{"formula": "rutile SnO2", "case": "oxygen-vacancy-assisted migration of oxygen-site fluorine, path: the lowest for long-range travel, charge +3", "xc": "hybrid DFT (HSE06)", "remark": "the pair may not be bound; a rival form or path lies close; not checked against measurements", "migration volume (positive if pressure raises the barrier) [Å3]": -0.5, "∂Em/∂ε_biax in the (001) plane, tensile strain positive [meV/%]": 16, "lowest (signed) strain coefficient of the migration energy among orientations, under uniaxial tension along [100] [meV/%]": -49, "max. dE_m/dε over orientations (uniaxial stress ∥ [100], tensile ε > 0) [meV/%]": 56}
{"formula": "wurtzite GaN", "sg": "P63mc", "case": "Cl migration by the interstitial mechanism, path: the lowest for long-range travel within one plane, charge -1", "xc": "hybrid DFT (HSE06)", "remark": "a rival form or path lies close; not checked against measurements", "migration volume (positive if pressure raises the barrier) [Å3]": 4.9, "∂Em/∂ε_biax in the (001) plane, tensile strain positive [meV/%]": -156, "lowest (signed) strain coefficient of the migration energy among orientations, under uniaxial tension along [100] [meV/%]": -64, "max. dE_m/dε over orientations (uniaxial stress ∥ [100], tensile ε > 0) [meV/%]": -31}
{"formula": "fcc Rh", "case": "rhodium-vacancy-assisted migration of rhodium-site magnesium, path: the lowest for long-range travel", "xc": "RPBE", "remark": "the same calculation in PBEsol missed its lab check", "migration volume (positive if pressure raises the barrier) [Å3]": 3.0, "lowest slope of migration energy vs. tensile biaxial strain in the (111) plane among hop orientations [meV/%]": -81, "strain derivative of the migration barrier for biaxial strain in the (111) plane (tensile positive), maximum over orientations [meV/%]": -53, "lowest (signed) strain coefficient of the migration energy among orientations, under uniaxial tension along [100] [meV/%]": -122, "max. dE_m/dε over orientations (uniaxial stress ∥ [100], tensile ε > 0) [meV/%]": 50}
{"formula": "cubic Al", "sg": "Fm-3m, cubic", "case": "aluminum-vacancy-assisted migration of aluminum-site vanadium, path: the lowest for long-range travel", "xc": "RPBE", "remark": "the same calculation in PBEsol missed its lab check", "migration volume (positive if pressure raises the barrier) [Å3]": 6.5, "lowest slope of migration energy vs. tensile biaxial strain in the (111) plane among hop orientations [meV/%]": -52, "strain derivative of the migration barrier for biaxial strain in the (111) plane (tensile positive), maximum over orientations [meV/%]": -14, "lowest (signed) strain coefficient of the migration energy among orientations, under uniaxial tension along [100] [meV/%]": -72, "max. dE_m/dε over orientations (uniaxial stress ∥ [100], tensile ε > 0) [meV/%]": 23}